Sr5Np5O19 [P1]
functional: r²SCAN+U
mean net atomic charge of Sr from Bader analysis: 1.65 e
mean net atomic charge of Np from Bader analysis: 2.80 e
mean net atomic charge of O from Bader analysis: -1.17 e

LaAuGa₅ [P4/mmm]
functional: DFT-r2SCAN
density of electronic states at εF: 0.38 per eV per atom

FePt₆Zn [P4/mmm]
functional: DFT-HSE06
calculated band-gap energy: 0.0 eV

BaPt(SO4)2 [C2/m]
functional: DFT-r2SCAN
effective mass of electrons along the crystallographic b axis: 0.81 m_e

SrLa₂Ga₆ [P6/mmm]
functional: DFT-r2SCAN
V/N: 24 A^3/atom

NaFeNbS₃ [P2₁/m]
functional: DFT-r2SCAN
mean net atomic charge of Na from Bader analysis: 0.88 e
mean net atomic charge of Fe from Bader analysis: 0.61 e
mean net atomic charge of Nb from Bader analysis: 1.75 e
mean net atomic charge of S from Bader analysis: -1.08 e

Tl₂CS₃ [C2/c]
functional: r²SCAN+rVV10
B/G: 2.45
speed of sound (longitudinal): 2.28 km s⁻¹
sound velocity vT (shear mode): 1.17 km s⁻¹
Debye sound velocity vD: 1.31 km s⁻¹
Debye temperature (ΘD): 136 K
minimum lattice thermal conductivity: 0.31 W m⁻¹ K⁻¹

Sr₂Pt₄AlSi₃ [P4̄m2]
functional: DFT-r2SCAN
unsigned quadrupole coupling constant (QCC) of Al: 2.61 MHz
highest Al NQR frequency: 0.784 MHz

Sr2MgAu3Sn4 [P-4m2]
functional: DFT-r2SCAN
real part ε1 of the complex permittivity for 633 nm light: 2.5
imaginary part of the relative permittivity at 633 nm: 15

Mn₃Rh [Immm]
functional: DFT-r2SCAN
mean net atomic charge of Mn from Bader analysis: 0.40 e
mean net atomic charge of Rh from Bader analysis: -1.21 e

Cr₃Se₂S₂ [C2/m]
functional: DFT-r2SCAN
modulus of rigidity (G): 37.6 GPa
tensile modulus: 96.6 GPa
Poisson ratio: 0.28
calculated density: 4.75 g/cm3
bulk modulus of elasticity: 73.2 GPa
universal anisotropy index (5G_V/GR + KV/KR − 6): 0.42

Hg₂CrF₈ [C2/m]
functional: r²SCAN+U+rVV10 shifted to the HSE06 gap
n(589 nm) at 28° from c: 1.73
real part of the refractive index for E ∥ b at 589 nm: 1.80
refractive index at 589 nm in a direction 21° from the a axis: 1.84